{"formula": "In-Ga-Zn oxide (amorphous, 2:1:2 metal atomic ratio)", "case": "O atom (bonded to 3 In and 1 Ga; 3.26 Å from the defect) at interstitial H (charge +1; as a hydroxyl; nearest metals In at 2.5 Å, In at 2.7 Å, In at 2.8 Å, Zn at 2.8 Å and In at 2.9 Å)", "xc": "LAK on r2SCAN geometries", "remark": "such values missed their lab check; a learned potential made the glass; includes a lasting rearrangement of the glass", "quadrupole coupling C_Q of ¹⁷O [MHz]": 2.96}
{"formula": "α-quartz SiO2", "case": "Si-site Al, lowest-energy configuration for each charge state", "xc": "HSE", "remark": "the supercell may bias an open shell's anisotropy; not checked against measurements", "lowest principal value of the elastic dipole (positive if it expands the crystal) (charge +1, Fermi level at the valence band top) [eV]": -1.2, "middle principal value of the elastic dipole (positive if it expands the crystal) (charge +1, Fermi level at the valence band top) [eV]": 1.7, "highest principal value of the elastic dipole (positive if it expands the crystal) (charge +1, Fermi level at the valence band top) [eV]": 5.6}
{"formula": "SiMeCl3 adsorbed on Ru(0001), with a quarter layer of O in hcp hollows (2×2)", "case": "coverage 0.99 per nm², reacted: split into SiCH3Cl (on O and Ru) and 2 × Cl (on Ru), 2 Si-Cl bonds opened", "xc": "vdW-DF2", "remark": "not checked against measurements; other products may be lower", "reactive adsorption energy from the gas (negative if exothermic) [eV]": -1.40}
{"formula": "InGaZnO4", "sg": "P2/m, #10", "case": "vacancy–H complex (V_Ga–H_i), Ga and Zn ordered in rows, charge -1, spin 1/2, about C1 symmetry, nucleus: Zn with 4 O at 1.91 to 2.00 Å, 2.3 Å from the atom with the most spin", "xc": "DD-PBE0 on HSE06 geometries", "remark": "this charge is never the stable one", "quadrupole coupling eQVzz/h of ⁶⁷Zn [MHz]": -14.4, "net spin on the atom (in its Voronoi cell) [electrons]": 0.018}
{"formula": "Mo adatom on Mo/Si-terminated A15 Mo3Si(211)", "case": "most stable bulk-truncated termination", "xc": "RPBE + transition-state theory with r2SCAN vibrations", "remark": "the same calculation in r2SCAN missed its lab check on pure metals' adatoms; this ideal face wouldn't be stable in equilibrium", "log10 of the defect's own diffusion coefficient in cm²/s at 300 °C (across [01-1])": -13.2, "log10 of the surface mass-transport diffusivity δD in cm³/s at 100 °C (across [01-1], stoichiometric crystal)": -37.8, "log10 of the surface mass-transport diffusivity δD in cm³/s at 300 °C (across [01-1], stoichiometric crystal)": -28.1, "log10 of the surface mass-transport diffusivity δD in cm³/s at 400 °C (across [01-1], stoichiometric crystal)": -25.4}
{"formula": "a-Al2O3 with a surface OH coverage of 7.2 per nm²", "case": "reaction MoCl5 → MoCl4* + Cl* at a full inhibitor layer of CF3C2H4SH (bound by CF3C2H4SH + OH* → C3H4SF3* + H2O; 2.7 per nm²), less one molecule per cell,, lateral cell area: 1.11 nm²", "xc": "HSE06-D3(BJ)//r2SCAN+rVV10", "remark": "not checked against measurements; from a constrained structure, not a true saddle; one patch of a glass that a learned potential made; the slab has a lower form", "transition-state energy (relative to the separated reactants) [eV]": -0.60, "activation barrier (from the adsorbed state) [eV]": 1.44, "shift of the transition-state energy by the inhibitor (inhibited less uninhibited surface, each at its best site) [eV]": 1.37}
{"formula": "aqueous conversion of [Sn(C6H4O2)(H2O)2] (seesaw, singlet, ligand bound by 2 phenolic O) to [Sn(C6H4O2)(H2O)] (trigonal pyramidal, singlet, ligand bound by 2 phenolic O)", "case": "balanced by liquid water; ligand, in any protonation state: catecholate", "xc": "ωB97M-V/SMD//B3LYP-D4 with 12 explicit outer waters and a learned potential's vibrations", "remark": "not checked against measurements; unsure by about 10 kJ/mol", "standard Gibbs energy change at 25 °C [kJ/mol]": 14.0}
{"formula": "gaseous ZnMe(OH)", "case": "name: hydroxo(methyl)zinc", "xc": "ωB97M-V without VV10//ωB97X-D3(BJ)", "dipole moment [D]": 1.84}
{"formula": "decomposition of surface-bound CH3NH to CH3N* and H* on Ru/Si-terminated CsCl-type RuSi (110)", "xc": "optB88-vdW//rev-vdW-DF2", "remark": "the same calculation in rev-vdW-DF2 missed its lab check", "activation barrier from the adsorbed reactant [eV]": 1.00}
{"formula": "CH3OH(ads) → CH3(ads) + OH(ads) on Mo(321)", "xc": "harmonic transition-state theory on rev-vdW-DF2", "remark": "this method missed its lab check on barriers", "log10 of the forward rate constant in s⁻¹ (200 °C)": 6.3, "log10 of the forward rate constant in s⁻¹ (300 °C)": 7.7, "log10 of the forward rate constant in s⁻¹ (400 °C)": 8.6, "log10 of the backward rate constant in s⁻¹ (300 °C, per site at unit coverages)": -13.4, "log10 of the reaction probability per collision from the gas (300 °C)": -0.3}
{"formula": "monoclinic ZrO2", "sg": "P21/c", "case": "C on Zr's site", "xc": "HSE", "remark": "this charge state isn't settled", "distance from the C atom to its nearest neighbour, O (charge +4) [Å]": 1.26, "displacement of the C atom from the lattice site (charge +4) [Å]": 1.26, "distance from the C atom to its nearest neighbour, O (charge +2) [Å]": 1.28, "displacement of the C atom from the lattice site (charge +2) [Å]": 1.34, "distance from the C atom to its nearest neighbour, O (charge +1) [Å]": 1.27, "displacement of the C atom from the lattice site (charge +1) [Å]": 1.33}
{"formula": "a free-standing (011) film of 6 cation layers cut from monoclinic (P21/c) HfO2", "case": "bare", "xc": "HSE06 on r2SCAN+rVV10 geometries", "remark": "not checked against measurements; the k-mesh can miss a band edge", "electron affinity (from the bulk band edge, mean of both faces) [eV]": 1.36}
{"formula": "aqueous oxidation of the Si-Si bond of SiH(OSiH3)(SiH3)-SiH3 (a cluster model of silicon's native oxide) by peracetic acid", "case": "3 additional explicit water molecules, 1 M etchant, stepwise oxidation", "xc": "ωB97M-V/SMD//B3LYP-D4", "remark": "this method missed its lab check", "Gibbs energy barrier at 25 °C (largest rise from the reactants or any minimum reached first) [kJ/mol]": 87.6, "log10 of the Eyring rate per bond in s⁻¹ (25 °C, 1 mol/L of etchant)": -2.6, "log10 of the second-order Eyring rate constant per bond in L mol⁻¹ s⁻¹ (25 °C, dilute limit)": -2.6}
{"formula": "a-WO3 with 4.1 OH/nm² (W native oxide model)", "case": "bis(ethylcyclopentadienyl)ruthenium adsorbed on a full inhibitor layer of trimethoxy(propyl)silane (bound by Si(nPr)(OMe)3 + H* → SiC5H13O2* + CH4O; 2.0 per nm²), less one molecule per cell,, A = 1.46 nm², P = 10 Pa", "xc": "transition-state theory on HSE06-D3(BJ)//r2SCAN+rVV10", "remark": "not checked against measurements; one patch of a glass that a learned potential made; with estimated vibrations", "log10 of the equilibrium fractional coverage by the intact molecule, ignoring reactions (250 °C)": -3.9}
{"formula": "one layer of pseudomorphic W on Ta(110)", "xc": "RPBE", "remark": "the added element's arrangement is assumed", "work function [eV]": 4.54}
{"formula": "reaction TiCpCl* → Ti(Cp)* + Cl* on Al-terminated Al3Ti(110)", "xc": "r2SCAN+rVV10//rev-vdW-DF2", "remark": "this method puts whole depositions too far uphill", "reaction energy (each species adsorbed separately) [eV]": -0.07}
{"formula": "PH* → H* + P* on Al-terminated θ-CuAl2(001)", "xc": "optB88-vdW//rev-vdW-DF2", "remark": "not checked against measurements", "reaction energy (each species adsorbed separately) [eV]": -0.42}
{"formula": "antipolar orthorhombic (Pbca) ZrO2 with Sr on 3.12% of the cation sites and compensating vacancies on 1.56% of the O sites", "case": "clamped to the polar phase's (111) plane at -3% biaxial strain, in its own lowest orientation, one quasi-random Zr31SrO63 cell", "xc": "GGA-PBEsol", "remark": "not checked against measurements", "energy relative to the polar Pca21 film [meV per formula unit]": -23.3}
{"formula": "Y-substituted wurtzite Ga0.75Sc0.25N (4.17% cation-site substitution)", "case": "zero external stress, single Ga34Sc12Y2N48 SQS cell, lowest-lying free (unconstrained) switching path found, 48-f.u. cell", "xc": "r2SCAN+rVV10", "remark": "not checked against measurements", "switching barrier [meV per formula unit]": 86.4}
{"formula": "perovskite SrTiO3 with 1 Zr for Ti in 4 formula units", "case": "(111) film at 0% biaxial strain, space group P1, pseudocubic axes a ≤ b ≤ c", "xc": "GGA-PBEsol", "remark": "not checked against measurements; for one orientation of the dopants", "lattice constant a [Å]": 3.936, "lattice constant b [Å]": 3.936, "lattice constant c [Å]": 3.972, "volume per formula unit [Å³]": 61.55, "mean bond angle at the anions that join octahedra [degrees]": 165.5, "largest deviation of a cell angle from 90° [degrees]": 0.3}
{"formula": "AlCl3 adsorbed on fluorinated anatase TiO2(001), with 4.7 terminal F per nm²", "case": "undissociated, 0.78 molecules/nm²", "xc": "ωB97M-V//r2SCAN+rVV10", "remark": "not checked against measurements; the real surface's reconstruction is left out", "adsorption energy (against half a free Al2Cl6 molecule) [eV]": -1.13}
{"formula": "wurtzite GaN", "sg": "P63mc, #186", "case": "Sn–F complex (Sn_Ga–F_i), charge 0, atom: N with 3 Ga at 1.96 to 1.97 Å and 1 Sn at 2.06 Å, 2.1 Å from the defect", "xc": "PBEsol ΔSCF on r2SCAN geometries", "remark": "such values missed their lab check", "core-level N 1s binding-energy shift (relative to the perfect crystal) [eV]": 0.28}
{"formula": "Sr + Bi system (two neutral atoms in free space)", "case": "lowest state found, a positive value means Bi is the positive end of the dipole", "xc": "scalar-relativistic r2SCAN", "dipole moment (1.4 Å apart) [D]": -1.81, "dipole moment (1.5 Å apart) [D]": -1.97, "dipole moment (1.6 Å apart) [D]": -1.96, "dipole moment (1.8 Å apart) [D]": -1.81, "dipole moment (2 Å apart) [D]": -3.73, "dipole moment (2.2 Å apart) [D]": -6.12}
{"formula": "Mo3S4", "sg": "R-3, #148", "case": "relaxed using the r2SCAN functional", "xc": "PBEsol + Boltzmann transport with a constant mean free path", "remark": "the same calculation in r2SCAN missed its lab check; the mean Hall coefficient's sign depends on the scattering that is assumed", "ordinary weak-field Hall coefficient at 295 K (negative if electron-like) (field along a) [×10⁻¹⁰ m³/C]": -2.41, "ordinary weak-field Hall coefficient at 295 K (negative if electron-like) (field along c) [×10⁻¹⁰ m³/C]": 1.69, "ordinary weak-field Hall coefficient at 295 K (negative if electron-like) (averaged over directions) [×10⁻¹⁰ m³/C]": -1.04}